[MACE-MPA-0 (machine-learned potential)] CdHg4Se2Te3 (R3m), (11-20) surface, d_slab = 9.0 Å: specific surface energy = 0.09 J m⁻²
[PBEsol] C14 CeOs2 (P63/mmc), (10-10) surface, 4.6 Å film: specific surface energy = 2.23 J m⁻²